Relaxed structures from a DFT study of a free-standing (011) film of 8 cation layers cut from monoclinic (P21/c) Hf0.5Zr0.5O2; Hf and Zr in alternate planes, with 3 NH3 taken up on each face per 38 Å² cell

They can include metastable forms, forms that only their symmetry keeps from distorting, and reference structures, such as a clean host or a free molecule. Many lattices were held, and may come from another functional. Learned potentials proposed many of the starting structures, and made any amorphous part.

A film (18 H, 8 Hf, 6 N, 32 O and 8 Zr atoms), relaxed in r2SCAN+rVV10:
72
Lattice="5.1073 0 0 0.8419 7.3607 0 0 0 32.5" pbc="T T F"
H 1.419 4.527 6.979
H 1.767 0.607 7.165
H 0.583 1.728 7.47
H 2.16 2.121 7.715
H 0.99 5.933 7.744
N 1.473 1.351 7.787
H 5.055 4.64 7.761
N 0.935 4.921 7.778
O 3.316 3.7 8.181
H 4.058 3.267 8.643
H 4.23 6.66 8.723
H 4.124 0.745 8.949
N 3.461 0.09 9.354
O 0.615 2.847 9.791
Zr 2.125 4.359 9.828
O 1.642 6.429 9.956
Hf 1.66 1.024 10.177
O 2.957 2.529 10.675
O 3.937 4.922 10.696
Zr 5.106 6.481 11.343
O 0.142 1.079 11.655
Hf 4.654 3.122 11.653
O 1.113 4.601 11.787
O 2.523 0.134 11.903
O 3.484 3.718 13.226
O 5.732 6.517 13.414
Zr 1.354 0.659 13.511
O 0.701 2.714 13.548
Hf 1.759 4.646 13.819
O 2.942 6.209 14.4
O 3.093 1.216 14.45
Zr 4.24 2.803 15.045
O 5.302 4.755 15.309
Hf 4.666 6.787 15.354
O 0.282 0.911 15.47
O 2.492 3.733 15.606
O 2.646 0.006 16.916
O 4.881 2.834 17.106
Zr 1.341 4.327 17.197
O 5.807 6.381 17.234
Hf 0.919 0.95 17.506
O 2.092 2.508 18.09
O 3.085 4.874 18.139
Zr 4.241 6.468 18.73
O 4.459 1.062 18.994
Hf 3.81 3.094 19.041
O 5.381 4.588 19.163
O 1.652 0.02 19.294
O 2.622 3.612 20.628
O 4.887 6.504 20.785
Zr 0.509 0.635 20.896
O 5.019 2.694 20.889
Hf 0.896 4.627 21.211
O 2.082 6.163 21.84
O 2.219 1.2 21.87
Zr 3.507 2.736 22.381
O 4.361 4.701 22.585
Hf 3.875 6.748 22.706
O 4.545 0.898 22.778
N 1.665 3.667 23.174
H 1.028 2.991 23.588
H 1.74 4.449 23.816
H 1.095 0.459 23.893
O 1.844 0.022 24.34
N 5.046 6.195 24.728
H 0.932 6.453 24.738
H 2.964 1.603 24.846
N 3.641 2.385 24.811
H 4.967 5.186 24.788
H 4.53 2.011 25.131
H 3.328 3.106 25.452
H 4.576 6.619 25.521

A film (18 H, 8 Hf, 6 N, 32 O and 8 Zr atoms), relaxed in r2SCAN+rVV10:
72
Lattice="5.1073 0 0 0.8419 7.3607 0 0 0 32.4" pbc="T T F"
H 1.417 4.523 6.993
H 1.765 0.609 7.176
H 0.583 1.73 7.483
H 2.159 2.122 7.728
N 1.472 1.352 7.799
H 5.054 4.639 7.776
N 0.935 4.919 7.792
H 0.991 5.931 7.754
O 3.314 3.697 8.195
H 4.057 3.265 8.658
H 4.23 6.664 8.732
H 4.122 0.75 8.963
N 3.461 0.093 9.366
O 0.614 2.848 9.803
Zr 2.125 4.359 9.842
O 1.641 6.43 9.968
Hf 1.659 1.025 10.189
O 2.955 2.53 10.69
O 3.937 4.923 10.707
Zr 5.105 6.483 11.353
O 0.14 1.08 11.667
Hf 4.653 3.122 11.666
O 1.112 4.602 11.799
O 2.522 0.135 11.914
O 3.483 3.72 13.238
O 5.731 6.518 13.425
Zr 1.353 0.66 13.522
O 0.7 2.715 13.561
Hf 1.758 4.647 13.83
O 2.941 6.21 14.41
O 3.092 1.218 14.461
Zr 4.239 2.804 15.059
O 5.301 4.756 15.318
Hf 4.666 6.788 15.361
O 0.281 0.912 15.481
O 2.49 3.735 15.618
O 2.641 0.004 16.923
O 4.879 2.836 17.114
Zr 1.338 4.323 17.207
O 5.805 6.38 17.243
Hf 0.913 0.956 17.517
O 2.09 2.507 18.104
O 3.078 4.872 18.158
Zr 4.234 6.469 18.724
O 4.46 1.069 18.997
Hf 3.801 3.09 19.073
O 5.375 4.58 19.174
O 1.653 0.023 19.308
O 2.618 3.605 20.647
O 4.902 6.52 20.766
Zr 0.514 0.661 20.91
O 5.002 2.68 20.928
Hf 0.914 4.609 21.196
O 2.222 1.184 21.896
O 2.071 6.178 21.869
Zr 3.496 2.735 22.48
O 4.394 4.699 22.499
Hf 3.9 6.714 22.612
O 4.535 0.855 22.799
O 1.689 3.753 23.09
H 1.059 3.301 23.66
H 0.897 0.519 23.981
H 0.811 5.686 24.227
N 1.792 0.237 24.418
N 5.015 5.972 24.608
H 2.324 1.098 24.661
N 3.642 2.636 24.68
H 4.573 5.099 24.896
H 4.357 2.122 25.185
H 3.217 3.301 25.319
H 2.45 7.088 25.275
H 5.158 6.581 25.407

A film (18 H, 8 Hf, 6 N, 32 O and 8 Zr atoms), relaxed in r2SCAN+rVV10:
72
Lattice="5.1073 0 0 0.8419 7.3607 0 0 0 32.4" pbc="T T F"
H 0.834 4.629 6.982
H 3.573 4.002 7.125
H 1.9 0.479 7.166
H 0.775 1.673 7.314
H 1.421 6.083 7.563
N 1.479 1.139 7.813
H 2.845 2.653 7.776
N 0.973 5.199 7.809
N 3.384 3.513 7.994
H 5.174 5.477 8.191
H 4.273 3.239 8.444
H 4.066 0.481 8.797
O 3.431 0.002 9.34
O 0.625 2.907 9.673
Zr 2.098 4.41 9.827
Hf 1.665 1.041 9.98
O 1.61 6.442 9.96
O 2.959 2.559 10.531
O 3.939 4.922 10.582
Zr 5.083 6.515 11.262
O 0.157 1.107 11.517
Hf 4.645 3.11 11.54
O 1.094 4.596 11.708
O 2.53 0.168 11.788
O 3.473 3.711 13.115
O 5.735 6.535 13.306
Zr 1.361 0.672 13.382
O 0.695 2.714 13.452
Hf 1.761 4.652 13.73
O 2.95 6.216 14.276
O 3.087 1.224 14.352
Zr 4.241 2.802 14.94
O 5.301 4.762 15.203
Hf 4.663 6.796 15.251
O 0.278 0.912 15.368
O 2.496 3.747 15.506
O 3.479 7.36 16.81
O 4.876 2.837 17.002
Zr 1.336 4.328 17.097
O 5.801 6.381 17.133
Hf 0.913 0.95 17.4
O 2.089 2.506 17.983
O 3.076 4.874 18.044
Zr 4.235 6.466 18.628
O 4.453 1.061 18.888
Hf 3.804 3.092 18.938
O 5.375 4.585 19.06
O 1.648 0.022 19.19
O 2.614 3.605 20.524
O 4.881 6.502 20.681
Zr 0.503 0.632 20.79
O 5.012 2.69 20.786
Hf 0.889 4.624 21.109
O 2.077 6.159 21.733
O 2.211 1.197 21.768
Zr 3.5 2.731 22.278
O 4.354 4.697 22.48
Hf 3.868 6.744 22.602
O 4.538 0.894 22.674
N 1.659 3.665 23.071
H 1.022 2.99 23.486
H 1.736 4.447 23.714
H 1.085 0.451 23.786
O 1.834 0.014 24.234
N 5.037 6.19 24.625
H 0.924 6.447 24.635
H 2.954 1.597 24.743
N 3.632 2.378 24.709
H 4.957 5.18 24.684
H 4.52 2.003 25.028
H 3.319 3.098 25.35
H 4.566 6.613 25.418
